1. Cu$_2$HgTeI$_2$ in P3$_1$, $\mathrm{H_{i}}$ center: the study of a defect (r2SCAN+rVV10, against HSE06's band edges) ΔH$_f$ of the defect at E$_F$ = E$_{VBM}$ + E$_g$/2 in its most favorable growth limit 1.61 eV
2. RbSr$_3$AsI$_4$ in P2$_1$/m, $\mathrm{Te_{I}}$ center: r2SCAN, against HSE06's band edges acceptor charge transition level referenced to the VBM 0.73 eV, trap depth of the deepest defect level, relative to the nearest band edge 0.73 eV, defect emission peak energy 1.29 eV, classical capture barrier 0.75 eV